{"compound": "intermetallic Sr3Ga4Al2", "space_group": "No. 187", "method": "r²SCAN", "electrons per atom (filled shells, Ga 4s)": 1.1, "band centre from the Fermi level (filled shells, Ga 4s) [eV]": -6.40, "electrons per atom (filled shells, Ga 4p)": 2.6, "band centre from the Fermi level (filled shells, Ga 4p) [eV]": -2.01, "electrons per atom (filled shells, Al 3p)": 2.5, "band centre from the Fermi level (filled shells, Al 3p) [eV]": -1.92}
{"compound": "silver silicide (Ag8Si)", "space_group": "No. 139", "method": "r²SCAN", "electrons per atom (filled shells, Ag 4d)": 9.9, "band centre from the Fermi level (filled shells, Ag 4d) [eV]": -4.88, "electrons per atom (filled shells, Si 3p)": 3.2, "band centre from the Fermi level (filled shells, Si 3p) [eV]": -3.41}